Calculated properties

Al3Ir2NiTi2Sc in Amm2, no. 38 by r2SCAN meta-GGA (remark: metallic, and in good metals electrons carry most of the heat) -> bulk/shear modulus ratio 2.14, longitudinal elastic wave velocity (vl) 5.78 km s⁻¹, transverse wave speed cT 3.10 km s⁻¹, vm 3.46 km s⁻¹, T_Debye 416 K, minimum lattice contribution to the thermal conductivity 1.1 W m-1 K-1
CrSiO3 in C2/c by r2SCAN+U -> hole effective mass along the b axis 4.8 m_e, hole effective mass along a 4.9 m_e